Computed values

[HSE] CoRu3Pd4Si4 in I-42m (remark: doubtful: the cell and its end members may not have kept one structure): enthalpy of mixing ΔH_mix from the P4/nmm end members CoPdSi and RuPdSi = -55.76 meV atom⁻¹